Computed values

When GaVO₄ [C2/m, monoclinic] is calculated with PBEsol, the calculated bandgap is 2.04 eV. When YThHfN₃ [P3m1, trigonal] is calculated with r2SCAN, the calculated bandgap is 0.00 eV.